With r²SCAN+rVV10, we obtain for InMgO5P (space group P-1) a volume of 11.4 A^3/atom.